Computed values

r²SCAN run on magnesium rhodium arsenide MgRh₆As₄ (#187), r2SCAN structure finished: specific Sharvin conductance, (0001) plane = 0.338 ×10¹⁵ S/m², specific Sharvin conductance, (101̄0) plane = 0.328 ×10¹⁵ S/m², specific Sharvin conductance, (112̄0) plane = 0.333 ×10¹⁵ S/m², specific Sharvin conductance, (101̄1) plane = 0.342 ×10¹⁵ S/m²
r²SCAN run on Ba3Ge5 (Cmcm), r2SCAN structure, axes b < a < c finished: specific Sharvin conductance, (001) plane = 0.214 ×10¹⁵ S/m², specific Sharvin conductance, (100) plane = 0.185 ×10¹⁵ S/m², specific Sharvin conductance, (010) plane = 0.183 ×10¹⁵ S/m², specific Sharvin conductance, (110) plane = 0.199 ×10¹⁵ S/m², specific Sharvin conductance, (101) plane = 0.210 ×10¹⁵ S/m², specific Sharvin conductance, (011) plane = 0.209 ×10¹⁵ S/m²
GGA-PBEsol run on ZrAl3-type Pd₃Tl (#139), r2SCAN structure finished: specific Sharvin conductance, (001) plane = 0.164 ×10¹⁵ S/m², specific Sharvin conductance, (100) plane = 0.189 ×10¹⁵ S/m², specific Sharvin conductance, (110) plane = 0.184 ×10¹⁵ S/m², specific Sharvin conductance, (101) plane = 0.187 ×10¹⁵ S/m², specific Sharvin conductance, (111) plane = 0.186 ×10¹⁵ S/m²
HSE06 run on D022 NbPd₃ (#139) (remark: not checked against measurements) finished: specific Sharvin conductance, (001) plane = 0.403 ×10¹⁵ S/m², specific Sharvin conductance, (100) plane = 0.537 ×10¹⁵ S/m², specific Sharvin conductance, (110) plane = 0.583 ×10¹⁵ S/m², specific Sharvin conductance, (101) plane = 0.513 ×10¹⁵ S/m², specific Sharvin conductance, (111) plane = 0.564 ×10¹⁵ S/m², ballistic conductance per area, mean over all planes = 0.510 ×10¹⁵ S/m²